{"formula": "calcium yttrium titanium oxide (CaY2TiO6)", "sg": "R3, No. 146", "case": "on the lattice of CaIn2TiO6", "xc": "GW (G₀W₀@HSE06)", "calculated smallest direct gap [eV]": 6.443}
{"formula": "magnesium zirconium nitride (MgZrN2)", "sg": "R-3m, No. 166", "case": "-1% biaxial strain in the (0001) plane", "xc": "MGGAC", "calculated smallest direct gap [eV]": 2.616}